DFT results

Ca2PtPd3Al4 in P-4m2, neutral Ca-on-Al antisite (site 3 of 3), 40-atom cell; DFT (r2SCAN); mean outward relaxation of the nearest neighbours around the defect 0.194 Å; maximum host-atom displacement 0.640 Å
BaZn$_{3}$Ga$_{4}$ in P4/mmm, neutral vacant Ba site, 32 atoms per supercell; DFT (r2SCAN); mean outward relaxation of the nearest neighbours around the defect -0.053 Å; maximum host-atom displacement 0.138 Å